First-principles data

* BeGeAs2 (R3m): PBE lattice parameter a 3.869 angstrom, c lattice constant 18.90 angstrom, ρ 4.707 g/cm3, average nearest-neighbor distance 2.326 angstrom, shortest interatomic distance 2.274 angstrom
* Ni (Fm-3m), (111) surface, 8.0 Å film: AM05 work function Φ 4.90 eV [expt.: work function 5.22 eV (fcc, single crystal, (111) face, thermionic emission)]
* tungsten (111) surface, 4.6 Å slab: LDA (remark: doubtful) mean density of states in a window of roughly ±0.2 eV centred on E_F 0.608 states/eV per atom
* CaF2 (Pnma), (010) surface, 3.6 Å film: PBEsol surface energy 0.32 J m⁻² [expt.: CaF2 (fluorite, Fm-3m): surface energy 0.45 J/m² (controlled cleavage)]
* YVO4 (I41/amd), (110) surface, 10.1 Å film: RPBE CBM depth below vacuum 4.60 eV
* BST50 (Imm2): PBE lattice parameter a 5.678 angstrom, lattice constant b 7.918 angstrom, c lattice constant 5.712 angstrom
* rutile stannic oxide (001) surface, 6.4 Å slab: revPBE+D3(BJ) calculated band gap 0.68 eV [expt.: SnO2 (P42/mnm): band gap 3.5 eV (n-type electrode)]
* ordered HgS0.5Te0.5 (R3m), substitutional antimony on the tellurium site, 1 in every 7 substituted: PET-OMAD-S (machine-learned potential) substitutional energy 0.78 eV
* ordered Hg0.5Zn0.5S (P2): r2SCAN (remark: doubtful) E_f -0.44 eV per atom
* NbMoSe4 (P-6m2), neutral selenium on the niobium site, 24-site supercell: PBE+D3(BJ) mean outward displacement of first-shell atoms from the defect site 0.113 angstrom, maximum host-atom displacement 0.145 angstrom
* MgZnO2 (P4/mmm): HSE06@PBE calculated band gap 3.26 eV [expt.: Mg0.5Zn0.5O (alloy): band gap 4.5 eV (film)]
* AlCu (R-3m): PBE mean density of states in a window of roughly ±0.4 eV centred on E_F 0.306 states/eV per atom